r2SCAN+U run on Cu2P3O9 [No. 12] finished: formation energy = -1.94 eV/atom
r2SCAN+U run on Pb2MnReO6 [I4mm] finished: formation energy = -1.70 eV/atom
r²SCAN run on ZnCuKF6 [No. 74] finished: formation energy = -2.32 eV/atom
r²SCAN run on Zr6ON [No. 155] finished: formation energy = -1.28 eV/atom
r²SCAN run on AuRhTa2 [No. 99] finished: formation energy = -0.32 eV/atom
r2SCAN+rVV10 run on PuNpCsCl6 [No. 15] finished: formation energy = -2.36 eV/atom
r²SCAN run on Li2MgPd2Sn2 [R-3m] finished: formation energy = -0.60 eV/atom
r²SCAN run on Sn2Pd9Te [No. 123] finished: formation energy = -0.38 eV/atom